| crystal | symmetry | system | method | remark | result |
|---|---|---|---|---|---|
| zirconium tin sulfide (ZrSn₄S₁₀) | - | P_{S} (site 2 of 5) in a sheet, substituted fraction x = 1/20 | r2SCAN | - | total magnetic moment per cell 1 μB; maximum local spin moment 0.492 μB |
| yttrium scandium aluminum nitride (YScAlN₃) | Cm | - | HSE06 | - | Voigt–Reuss–Hill shear modulus 111.7 GPa; modulus of elasticity (Hill average) 274.2 GPa; mixing enthalpy with respect to C2/m Sc₂AlN₃ and C2/m Y₂AlN₃ 47.49 meV atom⁻¹; Poisson's ratio (Voigt–Reuss–Hill average) 0.227; vL (polycrystal) 8.108 km/s; vt (polycrystal) 4.817 km/s |
| Y₆GeTe₃Se₂ | C2/m | - | r2SCAN | - | cell volume per atom 27.0 Å³ per atom |
| vysotskite (PdS) | P42/m | Mg substituting for Pd (site 2 of 3), 1 in 16 | PBEsol | - | energy of substitution -1.28 eV |
| intermetallic MnNi₃Zn₂ | P-3m1 | Al_{Ni} (next to 1 Mn and 7 Zn), substituted fraction x = 1/18 | PBEsol+DMFT | - | largest lasting magnetic moment of any d shell in the paramagnetic regime 3.473 μB; maximum instantaneous local moment of a d shell 3.629 μB |
| intermetallic RhGa₄Al | I4/mcm | Fe_{Al}, 25% Fe-doped | MS2 | - | density of states within about 0.4 eV of the Fermi energy 0.384 states/eV per atom; spin polarization around the Fermi energy -2.03 %; total magnetic moment per cell 2.523 μB; maximum local spin moment 2.430 μB |
| intermetallic La₂PdAl₂(110) slab | C2/m | 8.4 Å thin film | PBEsol | - | density of states within about 0.2 eV of the Fermi energy 0.857 states/eV per atom |
| intermetallic AuAgCuIn | P3m1 | - | r2SCAN | - | density of states within about 0.4 eV of the Fermi energy 0.264 states/eV per atom |
| TeSe(010) slab | P2₁2₁2₁ | 13.1 Å thin film | PBEsol | - | specific surface energy 0.18 J m-2 |
| CaNi2O5 | Pmmn | - | r2SCAN+rVV10 | - | density of states within about 0.4 eV of the Fermi energy 0.237 states/eV per atom; spin polarization around the Fermi energy 25.09 %; maximum local spin moment 0.845 μB |
| lead cadmium telluride (Pb₄CdTe₅) | C2/m | - | PBEsol | doubtful: it relaxed to a cell whose proportions differ from the given one's by over 8% | bulk elastic modulus 47 GPa |
| GaAl₅N₅P | R3 | As_{N} (site 2 of 3), substituted fraction x = 1/10 | evGW0@r2SCAN | - | calculated widest band gap in the vicinity of the Fermi level 2.682 eV; calculated HOMO-LUMO energy gap ΔEHL 2.682 eV |
| Fe₃Nb₃SO₁₁ | P1 | intermediate defect pair | HSE06 | not the ground state; doubtful: the run may have ended in a false, metastable or unconverged electronic or spin state | total magnetic moment per cell 28 μB |
| niobium silicide (Nb₅Si₃) | Fmmm | Ga_{Nb} (site 1 of 3), substituted fraction x = 1/20 | PBEsol | - | density of states within about 0.4 eV of the Fermi energy 0.427 states/eV per atom |
| La6In2N | Fm-3m | (111) surface, 5.8 Å film | LDA | doubtful: it includes the strain energy of another functional's geometry | specific surface energy 0.85 J m-2 |
| intermetallic Mn₂Fe₃ | C2/m | - | LDA | - | calculated band gap 0.00 eV |
| titanium gallium antimonide (Ti₅GaSb₂) | I4/mcm | (101) face, 4.6 Å thin film | r2SCAN | - | specific surface energy 1.55 J m-2 |
| WMo8Pt3 | P2/m | neutral Pt vacancy (next to 12 Mo), 24-atom cell, from the pure elements | optB88-vdW | doubtful: it includes the strain energy of another functional's geometry | defect formation enthalpy ΔHf 3.74 eV |
| rubidium lithium lead oxide (Rb₂Li₂PbO₄) | C2/m | (010) face, 6.9 Å thin film | LDA | doubtful: it includes the strain energy of another functional's geometry | specific surface energy 1.09 J m-2 |
| TiNbCN | P-6m2 | neutral V_{N} (next to 5 Ti), 36-atom host supercell, chemical potentials taken from the elemental phases | MACE-MPA-0 (machine-learned potential) | - | defect formation enthalpy ΔHf 3.46 eV |
| zirconium titanium nitride (Zr₂TiN₂) | C2/m | (010) face, 9.2 Å thin film | r2SCAN | - | specific surface energy 1.70 J m-2 |
| intermetallic SrLaAuIn | F-43m | neutral La_{In}, 32-atom host supercell | r2SCAN | - | average outward displacement of the defect's nearest neighbors 0.197 Å; maximum host-atom displacement Δr_max 0.708 Å |
| barium manganese nitride (Ba₃MnN₃) | P6₃/m | (0001) face, 10.9 Å thin film | PBEsol | - | specific surface energy 0.50 J m-2 |
| magnesium indium tin arsenide (MgIn₂SnAs₄) | I-42m | Pb_{In}, substituted fraction x = 1/10 | r2SCAN+SOC | - | energy of substitution 1.50 eV |